Simulation summary

| Crystal | Case | Functional | Remark | Energy change on reactant adsorption (adsorbed minus separated) [eV] | net energy change from isolated reactants to isolated products [eV] | Energy of the separated products relative to the separated reactants for the best site identified [eV] | Relative energy of the adsorbed product state before desorption (separated reactants = 0) [eV] | Desorption energy of the gaseous byproduct [eV] |
|---|---|---|---|---|---|---|---|---|
| α-cristobalite SiO2(101) with 4.9 single silanols per nm² | reaction O-SiH3* + MeNH2 → O-SiH2(NHMe)* + H2 (co-reactant's ligand exchange; following O-H* + SiH3(NiPr2) → O-SiH3* + HNiPr2; the grafted Si is bonded to one O of the surface), 1.63 nm² cell | HSE06-D3(BJ)//r2SCAN+rVV10 | not checked against measurements | -0.87 | -0.79 | -0.88 | -0.86 | 0.07 |